{"formula": "In3AlAs4", "sg": "P-43m", "case": "interstitial Ru, an ordered alloy", "xc": "r²SCAN+rVV10", "QTAIM charge of the Ru atom with the defect in the +2 charge state [e]": -0.01, "QTAIM charge of the Ru atom with the defect in the +1 charge state [e]": -0.15, "QTAIM charge of the Ru atom with the defect in the 0 charge state [e]": -0.28}
{"formula": "ferroelectric lithium tantalate", "sg": "R3c, no. 161", "case": "ruthenium replacing tantalum (Ru(Ta))", "xc": "r2SCAN", "QTAIM charge of the Ru atom with the defect in the +3 charge state [e]": 2.52, "QTAIM charge of the Ru atom with the defect in the +2 charge state [e]": 2.42, "QTAIM charge of the Ru atom with the defect in the +1 charge state [e]": 2.31, "QTAIM charge of the Ru atom with the defect in the 0 charge state [e]": 2.19, "QTAIM charge of the Ru atom with the defect in the -1 charge state [e]": 1.95, "QTAIM charge of the Ru atom with the defect in the -2 charge state [e]": 1.65}